First-principles data

According to r2SCAN+rVV10//rev-vdW-DF2, the elementary step CpH* → (Cp)* + H* over Mo(321) (remark: not checked against measurements) has a reaction energy with each species adsorbed separately of -1.17 eV.

At the rev-vdW-DF2 level, the reaction Ru(cymene)(chd)* → Ru(cyclo[CH2CHCHCHCHCH])(cymene)* + H* on Ru(0001) (chd: 1,3-cyclohexadiene, cymene: p-cymene) (remark: this method puts whole depositions too far uphill) shows a reaction energy with each species adsorbed separately of -2.55 eV.

According to r2SCAN+rVV10, the reaction [C2H5O]* + MoO2Cl2 → Cl* + [C2H5O]MoO2Cl at a full inhibitor layer of ethanol (bound by EtOH + OH* → C2H5O* + H2O; 3.4 per nm²) on a-SiO2 (4.1 OH/nm²) (1.45 nm² cell) (remark: not checked against measurements; one patch of a glass that a learned potential made; the slab has a lower form) has an energy change of reaction from isolated reactants to adsorbed products of 0.14 eV and a reaction energy including product desorption, relative to the separated reactants of 0.45 eV.